{"compound": "TaMg₂N₃", "space_group": "C2/c", "method": "MN15-L", "CBM effective mass [m_e]": 0.57}
{"compound": "BiNa₂Cs", "space_group": "R3̄m", "method": "r²SCAN", "CBM effective mass [m_e]": 0.08}
{"compound": "Al₂GaBAs₄", "space_group": "Amm2", "method": "LAK", "CBM effective mass [m_e]": 0.21}
{"compound": "Mg₄CsAs₃", "space_group": "P4/mmm", "method": "TPSS", "CBM effective mass [m_e]": 0.34}
{"compound": "AgNaSe", "space_group": "Cmme", "method": "HSE06", "CBM effective mass [m_e]": 0.40}
{"compound": "ordered KCaI₀.₅Br₂.₅", "space_group": "P1", "method": "PBEsol", "CBM effective mass [m_e]": 0.36}
{"compound": "Cs₂SeF₂Cl₄", "space_group": "I4/mmm", "method": "HSE06", "CBM effective mass [m_e]": 0.94}
{"compound": "CuMgRbSe₂", "space_group": "Cmme", "method": "r²SCAN", "remark": "doubtful", "CBM effective mass [m_e]": 0.35}
{"compound": "ScNbO4", "space_group": "C2/c", "method": "PBEsol", "CBM effective mass [m_e]": 1.37}
{"compound": "AgAlTe2", "space_group": "P-4m2", "method": "PBEsol", "CBM effective mass [m_e]": 0.09}
{"compound": "Ta₂Mg₄O₉", "space_group": "P6₃/m", "method": "r²SCAN", "CBM effective mass [m_e]": 1.03}
{"compound": "AcLi₂BSe₃S", "space_group": "Cm", "method": "AK13", "CBM effective mass [m_e]": 0.52}
{"compound": "SnCsCO₃F", "space_group": "P6̄m2", "method": "LDA", "CBM effective mass [m_e]": 0.55}
{"compound": "Sr2H2BrI", "space_group": "P4mm", "method": "PBEsol+D3(BJ)", "remark": "doubtful", "CBM effective mass [m_e]": 0.48}
{"compound": "GaTaO4", "space_group": "F-43m", "method": "MS-B86bl", "CBM effective mass [m_e]": 0.82}
{"compound": "ordered In₀.₂Al₀.₈P", "space_group": "R3m", "method": "HSE06", "CBM effective mass [m_e]": 0.33}